CuAu-I ordered In0.5Ga0.5As [P-4m2], Zn(Ga)-Te(As) complex, alternating In and Ga (001) planes (real alloy largely random), charge state 0 by DFT (r2SCAN) (remark: such values missed their lab check; one k-point can split like atoms by about 0.3 eV) -> initial-state As 3d BE shift vs. the perfect crystal (avg. of 2 atoms, 3.0 Å from defect center) -0.26 eV, initial-state As 3d BE shift vs. pristine bulk (one atom, 3.2 Å from defect center) -0.27 eV, initial-state As 3d BE shift vs. the perfect crystal (avg. of 2 atoms, 4.3 Å from defect center) 0.06 eV